Computed values

amorphous InGaZnO4 with a low mass density of 5.24 g cm⁻³, O atom (bonded to 1 In and 2 Ga; 2.95 Å from the defect) at interstitial H (charge +1; as a hydroxyl; nearest metals Ga at 2.4 Å, Zn at 2.4 Å, In at 3.1 Å, Ga at 3.3 Å and Ga at 3.3 Å) by r2SCAN (remark: such values missed their lab check; a learned potential made the glass) -> ¹⁷O NMR quadrupolar coupling parameter C_Q 4.67 MHz, asymmetry ηQ of the quadrupole coupling tensor 0.23